Task: estimate the PBE+D3(BJ) result for BiSbNb2Cl16 in C2 (+3% uniaxial strain along [010], other dimensions held).
Answer: E$_{strained}$ − E$_{unstrained}$ 0.599 meV per atom and uniaxial stress σ (positive in tension) 0.410 GPa

Q: What does r²SCAN give for Hf3Zr3Al6C10 in P3m1 (+4.5% biaxial strain in the (11-20) plane) (remark: doubtful)?
A: The E$_{strained}$ − E$_{unstrained}$ is 64.04 meV per atom.

Task: estimate the PET-MAD-S 1.6 (machine-learned potential) result for MoSnCu$_{6}$S$_{8}$ in Pm (biaxially strained by -1% in the (001) plane).
Answer: E$_{strained}$ − E$_{unstrained}$ 1.355 meV per atom and direction-averaged in-plane stress σ$_{ip}$ (positive for tension) -1.159 GPa

Task: estimate the WC result for wurtzite CdS (-1.6% [11$\bar{2}$0] uniaxial strain).
Answer: E$_{strained}$ − E$_{unstrained}$ 0.948 meV per atom and uniaxial stress σ (positive in tension) -0.761 GPa

Task: estimate the PET-OMat-S (machine-learned potential) result for Sr2HfMnO6 in P4/mmm (-2.4% biaxial strain in the (001) plane) (remark: not the ground state).
Answer: E$_{strained}$ − E$_{unstrained}$ 16.68 meV per atom and direction-averaged in-plane stress σ$_{ip}$ (positive for tension) -8.963 GPa

Q: What does GFN1-xTB (tight binding) give for AlGa$_{2}$As$_{3}$ in Imm2 (+2% biaxial strain in (001), no Poisson relaxation)?
A: The E$_{strained}$ − E$_{unstrained}$ is 6.953 meV per atom and the direction-averaged in-plane stress σ$_{ip}$ (positive for tension) is 2.293 GPa.

Task: estimate the SevenNet-l3i5+D3(BJ) (machine-learned potential) result for Bi$_{5}$SbSe$_{4}$Te$_{5}$ in Cm (biaxially strained by -1.2% in the (001) plane).
Answer: E$_{strained}$ − E$_{unstrained}$ 1.468 meV per atom and direction-averaged in-plane stress σ$_{ip}$ (positive for tension) -0.640 GPa

Q: What does PET-OMat-S (machine-learned potential) give for V3Fe3Sn2 in P-6m2 (+4.5% uniaxial strain along [0001], other dimensions held)?
A: The E$_{strained}$ − E$_{unstrained}$ is 21.61 meV per atom and the uniaxial stress σ (positive in tension) is 9.662 GPa.